RhCu5 in R32, (10-10) surface, 3.8 Å film by HSE12 → density of states N(E) averaged over approximately E_F ± 0.2 eV 0.288 states/eV per atom
TiW7 in P4/mmm by r²SCAN → density of states N(E) averaged over approximately E_F ± 0.4 eV 0.408 states/eV per atom
niobium chromium iron boride (Nb₄CrFeB₄) in P4/m by OFR2 → ΔH_f -0.67 eV/atom
Pd5Ag2Te in I4mm, neutral Ag vacancy, 32-atom cell by r²SCAN → density of states N(E) averaged over approximately E_F ± 0.4 eV 0.440 states/eV per atom
Na2TaVSe4 in P-6m2, (11-20) surface, 8.6 Å film by PBEsol (remark: doubtful) → work function 3.90 eV
Ca-Mg-Ag compound CaMg₅Ag₂ in Immm, (010)-oriented surface, 13.0 Å thick by mBEEF → calculated band gap E_g 0.00 eV
iodine(I) chloride (ICl) in Cmcm, selenium atom occupying an iodine lattice site, 1 out of 16 by r2SCAN+D3(BJ) → cell length a 6.813 angstrom, b 4.850 angstrom, length of lattice vector c 8.301 angstrom, avg. dopant–NN distance (2 neighbors) 2.399 angstrom, per-atom volume change ΔV/V_0 -1.163 %
KNbP₂O₈ in C2/c, germanium atom occupying a phosphorus lattice site, 1 out of 8 by HSE06 → calculated width of the largest electronic gap close to E_F 2.816 eV, calculated gap between the highest occupied and lowest unoccupied levels 2.816 eV, M_tot per cell 1 Bohr magnetons, largest local magnetic moment (spin contribution) 0.698 Bohr magnetons
Nb-W compound NbW₂ in P3̄m1, (101̄0)-oriented surface, 11.7 Å thick by PBEsol → surface energy σ 3.63 J m⁻²
MgCd₃Se₂Te₂ in Amm2, chlorine atom occupying a selenium lattice site, 1 out of 8 by HSE06 → calculated width of the largest electronic gap close to E_F 1.534 eV, calculated gap between the highest occupied and lowest unoccupied levels 0.000 eV
nadorite (PbSbO₂Cl) by MACE-MPA-0 (machine-learned potential) → ΔH_f -1.46 eV/atom
Hf-Ta-Nb compound HfTa₂Nb₂, slab cut parallel to the (0001) plane, thickness: approx. 10 Å, indexing: ordered cell by LDA+SOC → work function 4.28 eV
IrNi in R-3m, (10-10) surface, 3.8 Å film by PBEsol → surface energy σ 2.96 J m⁻²
vanadium chromium aluminum boride (VCr₂AlB₄) in Pmmm by r²SCAN → cell length a 2.936 angstrom, b 2.942 angstrom, length of lattice vector c 8.068 angstrom
tantalum tungsten nitride (TaWN₂) in Cmc2₁, (110)-oriented surface, 8.1 Å thick by PET-OMAD-S (machine-learned potential) → surface energy σ 2.47 J m⁻²
calcium zinc phosphide (CaZnP) in C2/m, (110)-oriented surface, 3.7 Å thick by AM05 → CBM depth below vacuum 2.82 eV
ordered Ta₀.₁₂₅Nb₀.₈₇₅ in I4/mmm, neutral niobium vacancy (site 1 of 3), 32-atom supercell by HSE06 → density of states N(E) averaged over approximately E_F ± 0.4 eV 1.150 states/eV per atom
Fe6Co3Pt4Ni3 in Cmmm, Ag substituting for Co (next to 8 Fe and 4 Pt), 1 in 6 by PBEsol → ΔE_sub 0.83 eV
RbBr₂Cl in Cm by r²SCAN (remark: doubtful) → directional harmonic mean hole mass ⟨1/m_h*⟩⁻¹ 2.203 m0
Zr3Au2In in P4/mmm by WC → density of states N(E) averaged over approximately E_F ± 0.4 eV 0.908 states/eV per atom
potassium lithium zinc telluride (KLiZnTe₂) in C2/m by PBEsol → mean atomic volume 28.8 Å3/atom
CdCN2 in R-3m, Mn substituting for Cd, 1 in 13 by HSE06+SOC → calculated width of the largest electronic gap close to E_F 3.380 eV, calculated gap between the highest occupied and lowest unoccupied levels 3.380 eV, M_tot per cell 4.998 Bohr magnetons, largest local magnetic moment (spin contribution) 4.545 Bohr magnetons, magnitude of the largest atomic orbital magnetic moment 0.000 Bohr magnetons
barium strontium silicide (BaSrSi) in Pnma by PBEsol → bulk modulus K 30 GPa
magnesium cadmium mercury sulfide (MgCdHgS₃) in Imm2 by MS-PBEl → m_e* 0.17 m0